Simulation summary

rev-vdW-DF2//r²SCAN+rVV10 predicts that the reaction O-H* + Ru(EtCp)2 → O-Ru(EtCp)* + EtCpH (Ru(EtCp)2 = bis(ethylcyclopentadienyl)ruthenium) at a full inhibitor layer of trimethoxy(phenyl)silane (bound by SiPh(OMe)3 + H* → SiC8H11O2* + CH4O; 2.1 per nm²) on a-SiO2 (4.1 OH/nm²) (1.45 nm² supercell) (remark: not checked against measurements; one patch of a glass that a learned potential made; the slab has a lower form) has a transition-state energy relative to the separated reactants of 2.30 eV, an activation barrier from the adsorbed state of 2.92 eV, a reaction energy from the separated reactants to the adsorbed products of 1.46 eV and a ΔE, separated reactants → separated products of 1.94 eV.
optB88-vdW//r²SCAN+rVV10 predicts that the reaction OH* + PhCOOH → C7H5O2* + H2O (PhCOOH = benzoic acid) on amorphous Al2O3 with 7.2 OH per nm² (1.11 nm² cell) (remark: r2SCAN+rVV10 missed its lab check on barriers; a lower path may exist; an unconfirmed saddle; one patch of a glass that a learned potential made; the slab has a lower form) has a transition-state energy relative to the separated reactants of -1.21 eV.